crystal & case & functional & remark & result \\
\hline
unsupported 5-cation-layer Hf$_{0.5}$Zr$_{0.5}$O$_2$ (111) slab cleaved from the centrosymmetric orthorhombic Pbcn phase & orientation given in the axes of a 4.9 × 5.7 × 5.2 Å cell, Hf planes alternating with Zr planes, 4 H$_2$O per surface, in-plane cell area 48 Å² & LDA on r2SCAN+rVV10 geometries & not checked against measurements & E$_{form}$ from bulk monoclinic P21/c and free molecular H$_2$O at 0 K -14.2 meV per cation; parent-crystal ΔE vs. bulk monoclinic (P21/c) 194.4 meV per cation \\
free-standing (111) slab of monoclinic (P21/c) ZrO$_2$ with 5 cation layers & with 1 adsorbed H$_2$O per face in a 49 Å² surface unit cell & one-shot HSE06 on r2SCAN+rVV10 orbitals and geometries & not checked against measurements & E$_{form}$ from bulk monoclinic P21/c and free molecular H$_2$O at 0 K 240.1 meV per cation \\
free-standing (101) slab of monoclinic (P21/c) HfO$_2$ with 8 cation layers & with 2 adsorbed H$_2$O per face in a 41 Å² surface unit cell & r2SCAN on r2SCAN+rVV10 geometries & not checked against measurements & E$_{form}$ from bulk monoclinic P21/c and free molecular H$_2$O at 0 K 105.9 meV per cation \\